{"formula": "Li2FeCoP2", "sg": "P-4m2, #115", "case": "Cu substituting for Li, 1-in-8 replacement", "xc": "DFT-PBE", "electronic density of states near the Fermi level (within about 0.4 eV) [states/eV per atom]": 0.318}
{"formula": "ordered Hf0.5Ti0.5SSe", "sg": "P-3m1, #164", "case": "Br substituting for S, dopant: Br, 25%", "xc": "PBE+D3(BJ)", "electronic density of states near the Fermi level (within about 0.4 eV) [states/eV per atom]": 0.418}
{"formula": "LaFe4P12", "sg": "Im-3", "case": "neutral La-on-Fe antisite, 34-atom cell", "xc": "DFT-r2SCAN", "electronic density of states near the Fermi level (within about 0.4 eV) [states/eV per atom]": 0.131}
{"formula": "Li2FeNiO4", "sg": "I-4m2", "case": "neutral Ni vacancy, 32-atom cell", "xc": "DFT (LDA)", "electronic density of states near the Fermi level (within about 0.4 eV) [states/eV per atom]": 0.405, "spin polarisation near the Fermi level [%]": -37.05, "M_tot per cell [Bohr magnetons]": 12.84, "maximum atom-resolved spin moment [Bohr magnetons]": 2.645}